Computed values

TPSS predicts that Sr₅SbP₂O₁₂ (P2/m) (remark: doubtful: it includes the strain energy of another functional's geometry) has a mixing energy relative to Sr₅Sb₃O₁₂ and Sr₅P₃O₁₂ in the P-1 structure of -56.92 meV per atom.